DFT results

amorphous Al2O3 with 7.2 OH per nm², Mo(CO)6 adsorbed on a full inhibitor layer of 1,3-dimethylimidazol-2-ylidene (bound by IMe → IMe*; 0.9 per nm²), 1.11 nm² cell by transition-state theory on optB88-vdW//r2SCAN+rVV10 (remark: not checked against measurements; one patch of a glass that a learned potential made; the slab has a lower form; with estimated vibrations) → Arrhenius desorption activation energy of the intact molecule at 250 °C 0.89 eV, 150 °C rate constant for desorption as the intact molecule, as log10(k/s⁻¹) 5.8, 250 °C rate constant for desorption as the intact molecule, as log10(k/s⁻¹) 7.8, 350 °C rate constant for desorption as the intact molecule, as log10(k/s⁻¹) 9.2